We ran LAK on r²SCAN geometries on an O atom (neighbours In at 2.08 Å (which has 5 O), In at 2.17 Å (5 O), In at 2.19 Å (5 O), Zn at 2.25 Å (5 O); 2.54 Å from the defect) at an O vacancy (charge +1; the missing O was bonded to 3 In and 1 Ga; nearest metals In at 2.1 Å, In at 2.3 Å, Ga at 2.3 Å, In at 2.5 Å and Ga at 3.4 Å) in amorphous InGaZnO4 (remark: a learned potential made the glass; it may ionize in a larger cell; this form is never the stable one in HSE06) and found that its atomic s spin population ρ$_s$ in the PAW sphere is 0.007 electrons and its p contribution to the atom's net spin in its projector augmented-wave (PAW) sphere is 0.026 electrons.